Q: What does r2SCAN give for FeUAs (C2/m, No. 12)?
A: The intraband plasma frequency is 0.45 eV, the v_F,rms is 1.60 ×10⁵ m/s, the figure of merit ρ_0λ is 431 ×10⁻¹⁶ Ω m², the ω_p,min is 0.35 eV, the maximum plasma energy ħω_p is 0.56 eV and the ρλ product along the best axis is 313 ×10⁻¹⁶ Ω m².

Task: estimate the r2SCAN result for SnRh5 (Cmmm, No. 65).
Answer: intraband plasma frequency 4.42 eV, v_F,rms 3.09 ×10⁵ m/s, figure of merit ρ_0λ 8.52 ×10⁻¹⁶ Ω m², ω_p,min 3.37 eV, maximum plasma energy ħω_p 4.94 eV and ρλ product along the best axis 6.98 ×10⁻¹⁶ Ω m²

Task: estimate the r2SCAN result for Ba4Sr (I4/m).
Answer: intraband plasma frequency 1.75 eV, v_F,rms 3.08 ×10⁵ m/s, figure of merit ρ_0λ 52.5 ×10⁻¹⁶ Ω m², ω_p,min 1.69 eV, maximum plasma energy ħω_p 1.86 eV and ρλ product along the best axis 43.5 ×10⁻¹⁶ Ω m²

Q: What does r2SCAN give for Ti2MoAu2 (Cmmm)?
A: The intraband plasma frequency is 3.71 eV, the v_F,rms is 3.95 ×10⁵ m/s, the figure of merit ρ_0λ is 15.9 ×10⁻¹⁶ Ω m², the ω_p,min is 3.13 eV, the maximum plasma energy ħω_p is 4.04 eV and the ρλ product along the best axis is 14.1 ×10⁻¹⁶ Ω m².

Q: What does r2SCAN give for Co8Ge2B3 (Pmmn, No. 59)?
A: The intraband plasma frequency is 1.91 eV, the v_F,rms is 1.78 ×10⁵ m/s, the figure of merit ρ_0λ is 25.5 ×10⁻¹⁶ Ω m², the ω_p,min is 1.10 eV, the maximum plasma energy ħω_p is 2.70 eV and the ρλ product along the best axis is 13.0 ×10⁻¹⁶ Ω m².

Task: estimate the r2SCAN result for Sn4Pt4Sr3 (I-43m, No. 217).
Answer: intraband plasma frequency 3.31 eV, v_F,rms 4.34 ×10⁵ m/s and figure of merit ρ_0λ 20.4 ×10⁻¹⁶ Ω m²

Task: estimate the r2SCAN result for SnZn3Ba2Ge4 (P-4m2, No. 115).
Answer: intraband plasma frequency 4.97 eV, v_F,rms 10.4 ×10⁵ m/s, figure of merit ρ_0λ 22.6 ×10⁻¹⁶ Ω m², ω_p,min 0.76 eV, maximum plasma energy ħω_p 6.06 eV and ρλ product along the best axis 15.3 ×10⁻¹⁶ Ω m²

Task: estimate the r2SCAN result for Y8PSe4S3 (R-3m, No. 166).
Answer: intraband plasma frequency 3.68 eV, v_F,rms 5.43 ×10⁵ m/s, figure of merit ρ_0λ 21.6 ×10⁻¹⁶ Ω m², ω_p,min 2.87 eV, maximum plasma energy ħω_p 4.03 eV and ρλ product along the best axis 18.4 ×10⁻¹⁶ Ω m²

Q: What does r2SCAN give for CaNi4Cu (P-6m2)?
A: The intraband plasma frequency is 4.01 eV, the v_F,rms is 3.54 ×10⁵ m/s, the figure of merit ρ_0λ is 13.2 ×10⁻¹⁶ Ω m², the ω_p,min is 3.95 eV, the maximum plasma energy ħω_p is 4.13 eV and the ρλ product along the best axis is 12.8 ×10⁻¹⁶ Ω m².

Task: estimate the r2SCAN result for Ga2InLa5 (I4/mcm, No. 140).
Answer: intraband plasma frequency 1.63 eV, v_F,rms 1.80 ×10⁵ m/s, figure of merit ρ_0λ 37.5 ×10⁻¹⁶ Ω m², ω_p,min 1.21 eV, maximum plasma energy ħω_p 1.80 eV and ρλ product along the best axis 32.0 ×10⁻¹⁶ Ω m²

Q: What does r2SCAN give for AlMgSc2 (P4/mmm, No. 123)?
A: The intraband plasma frequency is 3.39 eV, the v_F,rms is 4.04 ×10⁵ m/s, the figure of merit ρ_0λ is 18.5 ×10⁻¹⁶ Ω m², the ω_p,min is 3.37 eV, the maximum plasma energy ħω_p is 3.39 eV and the ρλ product along the best axis is 17.9 ×10⁻¹⁶ Ω m².

Q: What does r2SCAN give for Ir4Fe3 (I4/mmm, No. 139)?
A: The intraband plasma frequency is 5.31 eV, the v_F,rms is 4.13 ×10⁵ m/s, the figure of merit ρ_0λ is 8.19 ×10⁻¹⁶ Ω m², the ω_p,min is 3.15 eV, the maximum plasma energy ħω_p is 6.11 eV and the ρλ product along the best axis is 6.31 ×10⁻¹⁶ Ω m².

Task: estimate the r2SCAN result for Zn2CuSc2 (C2/m, No. 12).
Answer: intraband plasma frequency 3.40 eV, v_F,rms 3.32 ×10⁵ m/s, figure of merit ρ_0λ 15.6 ×10⁻¹⁶ Ω m², ω_p,min 2.37 eV, maximum plasma energy ħω_p 4.56 eV and ρλ product along the best axis 9.38 ×10⁻¹⁶ Ω m²

Task: estimate the r2SCAN result for Ga3Co3Ge (R-3m, No. 166).
Answer: intraband plasma frequency 5.41 eV, v_F,rms 5.94 ×10⁵ m/s, figure of merit ρ_0λ 10.9 ×10⁻¹⁶ Ω m², ω_p,min 5.30 eV, maximum plasma energy ħω_p 5.46 eV and ρλ product along the best axis 10.8 ×10⁻¹⁶ Ω m²

Q: What does r2SCAN+rVV10 give for AuPdBa4 (C2/c, No. 15)?
A: The intraband plasma frequency is 2.22 eV, the v_F,rms is 3.33 ×10⁵ m/s, the figure of merit ρ_0λ is 35.5 ×10⁻¹⁶ Ω m², the ω_p,min is 2.08 eV, the maximum plasma energy ħω_p is 2.39 eV and the ρλ product along the best axis is 31.5 ×10⁻¹⁶ Ω m².

Q: What does r2SCAN+rVV10 give for Sn3Sb (C222)?
A: The intraband plasma frequency is 8.46 eV, the v_F,rms is 12.7 ×10⁵ m/s, the figure of merit ρ_0λ is 9.13 ×10⁻¹⁶ Ω m², the ω_p,min is 8.03 eV, the maximum plasma energy ħω_p is 8.71 eV and the ρλ product along the best axis is 8.80 ×10⁻¹⁶ Ω m².

Q: What does r2SCAN give for NiCaAs2 (P4/nmm, No. 129)?
A: The intraband plasma frequency is 4.76 eV, the v_F,rms is 5.55 ×10⁵ m/s, the figure of merit ρ_0λ is 13.7 ×10⁻¹⁶ Ω m², the ω_p,min is 1.64 eV, the maximum plasma energy ħω_p is 5.71 eV and the ρλ product along the best axis is 9.80 ×10⁻¹⁶ Ω m².

Q: What does r2SCAN give for MnRh5 (Amm2)?
A: The intraband plasma frequency is 4.15 eV, the v_F,rms is 2.57 ×10⁵ m/s, the figure of merit ρ_0λ is 8.02 ×10⁻¹⁶ Ω m², the ω_p,min is 3.28 eV, the maximum plasma energy ħω_p is 4.72 eV and the ρλ product along the best axis is 6.67 ×10⁻¹⁶ Ω m².

Q: What does r2SCAN give for ZnPt2Fe (I4/mmm, No. 139)?
A: The intraband plasma frequency is 5.69 eV, the v_F,rms is 9.26 ×10⁵ m/s, the figure of merit ρ_0λ is 16.5 ×10⁻¹⁶ Ω m², the ω_p,min is 5.16 eV, the maximum plasma energy ħω_p is 6.62 eV and the ρλ product along the best axis is 12.4 ×10⁻¹⁶ Ω m².

Q: What does r2SCAN give for Pt5CrV4 (P4/mmm, No. 123)?
A: The intraband plasma frequency is 3.85 eV, the v_F,rms is 3.64 ×10⁵ m/s, the figure of merit ρ_0λ is 13.2 ×10⁻¹⁶ Ω m², the ω_p,min is 3.08 eV, the maximum plasma energy ħω_p is 4.19 eV and the ρλ product along the best axis is 11.1 ×10⁻¹⁶ Ω m².

Task: estimate the r2SCAN result for Ru4HfY3 (R-3m, No. 166).
Answer: intraband plasma frequency 5.80 eV, v_F,rms 6.88 ×10⁵ m/s, figure of merit ρ_0λ 10.4 ×10⁻¹⁶ Ω m², ω_p,min 5.71 eV, maximum plasma energy ħω_p 5.97 eV and ρλ product along the best axis 9.90 ×10⁻¹⁶ Ω m²

Task: estimate the r2SCAN result for Pd3Ge (Immm, No. 71).
Answer: intraband plasma frequency 6.07 eV, v_F,rms 7.01 ×10⁵ m/s, figure of merit ρ_0λ 9.68 ×10⁻¹⁶ Ω m², ω_p,min 5.73 eV, maximum plasma energy ħω_p 6.55 eV and ρλ product along the best axis 8.23 ×10⁻¹⁶ Ω m²

Task: estimate the r2SCAN result for CaSc3In4 (R-3m).
Answer: intraband plasma frequency 3.22 eV, v_F,rms 3.62 ×10⁵ m/s, figure of merit ρ_0λ 19.7 ×10⁻¹⁶ Ω m², ω_p,min 3.17 eV, maximum plasma energy ħω_p 3.32 eV and ρλ product along the best axis 18.7 ×10⁻¹⁶ Ω m²

Task: estimate the r2SCAN result for CuPd6Ti5 (Immm, No. 71).
Answer: intraband plasma frequency 2.66 eV, v_F,rms 2.30 ×10⁵ m/s, figure of merit ρ_0λ 19.6 ×10⁻¹⁶ Ω m², ω_p,min 2.49 eV, maximum plasma energy ħω_p 2.74 eV and ρλ product along the best axis 17.1 ×10⁻¹⁶ Ω m²